DFT results

full-Heusler ScPt2Sn, geometry optimized at the r²SCAN level / LAK + Boltzmann transport with a constant mean free path (remark: the same calculation in r2SCAN missed its lab check; the lattice has imaginary phonons at 295 K in one or more functionals) / Hall carrier density at 295 K from the absolute value of the average Hall coefficient 31.1 ×10²² cm⁻³ / Hall mobility at 295 K normalized to a 1 nm mean free path 0.197 cm²/Vs